At the DFT-r2SCAN level, the (310) surface of Ba (Im-3m) shows a surface formation energy of 0.4 J/m2.